{"formula": "tetragonal P42/nmc HfO2 co-doped with Al on 3.12% of cation sites and H on 1.56% of anion sites", "case": "stress-free, Hf31AlO63H SQS supercell, one configuration", "xc": "r2SCAN+rVV10", "remark": "this method missed its lab check; the tetragonal cell is distorted, and is tetragonal only on average", "energy relative to the polar Pca21 phase [meV per formula unit]": 58.8}
{"formula": "Al0.25Ga0.75N coherently grown on (0001)-oriented GaN", "case": "N atom (bonded to 4 Ga at 1.94 to 1.98 Å; 5.1 Å from the defect's centre; 1.6 Å into the GaN from the interface at the Ga face (0001) of GaN) at an N vacancy (charge +1; 3.5 Å into the Al0.25Ga0.75N from the interface at the Ga face (0001) of GaN) in a stack", "xc": "HSE06 ΔSCF", "remark": "atoms' shifts narrowly missed their lab check; one small model of the interface; the alloy is an ordered stand-in", "core-level N 1s binding-energy shift (relative to the same atom without the defect) [eV]": 0.35}
{"formula": "beta-Ga2O3", "sg": "C2/m", "case": "carbon–germanium defect pair (C_O–Ge_Ga), most stable configuration of each charge state", "xc": "hybrid DFT (HSE06)", "remark": "not checked against measurements", "lowest principal value of the elastic dipole (positive if it expands the crystal) (charge +1, Fermi level at the valence band top) [eV]": -7.9, "middle principal value of the elastic dipole (positive if it expands the crystal) (charge +1, Fermi level at the valence band top) [eV]": 8.5, "highest principal value of the elastic dipole (positive if it expands the crystal) (charge +1, Fermi level at the valence band top) [eV]": 9.6}
{"formula": "sapphire (Al2O3)", "case": "zirconium–zirconium defect pair (Zr_Al–Zr_Al), charge state -1, total spin 1/2, approximate point group Ci (-1)", "xc": "r2SCAN on HSE06 geometries", "net spin on all the Al atoms [electrons]": 0.03, "net spin on all the O atoms [electrons]": 0.30, "net spin on all the Zr atoms [electrons]": 0.67}
{"formula": "bilayer of H-WSTe (S-W-Te from the bottom) sliding from AbA BcB to AbA CaC stacking", "case": "bottom-up stacking notation, uppercase anions", "xc": "optB86b-vdW", "remark": "not checked against measurements", "lattice constant (fixed at the lone layer's) [Å]": 3.343}
{"formula": "Si–O bond cleavage in Si(OH)3-OSi(OH)3 (a cluster model of SiO2) by H3PO4 in aqueous solution", "case": "microsolvated by 2 extra waters, 1 mol/L etchant, associative route", "xc": "ωB97M-V/SMD//B3LYP-D4", "remark": "this method missed its lab check; the change with temperature is unreliable", "Gibbs energy barrier at 80 °C (largest rise from the reactants or any minimum reached first) [kJ/mol]": 79.5, "log10 of the Eyring rate per bond in s⁻¹ (80 °C, 1 mol/L of etchant)": 1.1, "Gibbs energy barrier at 160 °C (largest rise from the reactants or any minimum reached first) [kJ/mol]": 95.4, "log10 of the Eyring rate per bond in s⁻¹ (160 °C, 1 mol/L of etchant)": 1.4}
{"formula": "RhSi", "sg": "Pnma", "case": "vacancy-mediated germanium diffusion, Si-site species + V_Si pair, cell setting with b < a < c", "xc": "DFT (r2SCAN)", "Bader charge of Ge (at the transition state) [e]": 0.37, "magnetic moment of Ge (at the transition state) [μB]": 0, "relaxation volume (at the transition state) [Å³]": -0.4, "shortest Ge-Rh distance (at the transition state) [Å]": 2.29, "shortest Ge-Si distance (at the transition state) [Å]": 2.53}
{"formula": "Si(111)-H surface", "case": "reaction GaCH3(g) + H* → GaH(CH3)* (insertion in a surface bond) at a surface Si atom, 1.15 nm² supercell", "xc": "rev-vdW-DF2//r2SCAN+rVV10", "remark": "not checked against measurements", "adsorption energy before reaction (negative if bound) [eV]": -0.24, "reaction energy (from the separated reactants to the product) [eV]": -1.03}
{"formula": "Al3Pd2", "sg": "P-3m1", "case": "unsupported (0001) film with a thickness of 2.06 nm, made, 20 atomic layers thick, terminated on each side by Al 1.02 Å above the next Pd plane before relaxation, current in the [11-20] direction at 300 K", "xc": "PBEsol on rescaled r2SCAN geometries", "remark": "not checked against measurements", "ballistic conductance per width (Fermi level shifted by -0.2 eV) [G₀/nm]": 14.9, "ballistic conductance per width (Fermi level shifted by -0.1 eV) [G₀/nm]": 14.1, "ballistic conductance per width (Fermi level shifted by +0.1 eV) [G₀/nm]": 13.9, "ballistic conductance per width (Fermi level shifted by +0.2 eV) [G₀/nm]": 14.0}
{"formula": "the aqueous cleavage of the Ge-O bond of Ge(OH)3-OGe(OH)3 (a cluster model of GeO2) by acid hydrolysis with H3O⁺", "case": "4 further explicit waters, etchant at 1 mol/L, associative path", "xc": "ωB97M-V/SMD//B3LYP-D4", "remark": "this method missed its lab check; probably too high, as the hydronium must stay beside the bond", "gas-phase electronic part of the Gibbs energy barrier at 25 °C [kJ/mol]": -75.1, "continuum solvation part of the Gibbs energy barrier at 25 °C [kJ/mol]": 35.4, "zero-point part of the Gibbs energy barrier at 25 °C [kJ/mol]": 17.9, "thermal enthalpy part of the Gibbs energy barrier at 25 °C [kJ/mol]": -7.9, "entropic (-TΔS) part of the Gibbs energy barrier at 25 °C [kJ/mol]": 73.9}
{"formula": "amorphous oxide of Ga and Zn in the atomic ratio 2:1", "case": "O atom (bonded to 2 Ga and 1 Zn; 3.81 Å from the defect) at interstitial H (charge -1; as a hydroxyl; nearest metals Ga at 2.4 Å, Zn at 2.5 Å, Zn at 2.7 Å, Ga at 3.2 Å and Ga at 3.2 Å)", "xc": "HSE06 on r2SCAN geometries", "remark": "such values missed their lab check; a learned potential made the glass; metals trap two of the electrons", "quadrupole coupling C_Q of ¹⁷O [MHz]": 5.16}
{"formula": "cubic Y2O3", "sg": "Ia-3", "case": "interstitial O, net spin 0 μB at charge +2 and 1 μB at charge +1", "xc": "hybrid DFT (HSE06)", "remark": "from an extrapolated curve; such values missed their lab check", "relaxation energy (charge +2, from the geometry of charge +1) [eV]": 2.00}